Formula & Space group & Case & Method & Calculated band gap [eV] \\
\hline
RbNaSe & P4/nmm, #129 & - & PBEsol+D3(BJ) & 1.87 \\
TbScGe & I4/mmm & (001) surface, 7.7 Å film & HSE12s & 0.00 \\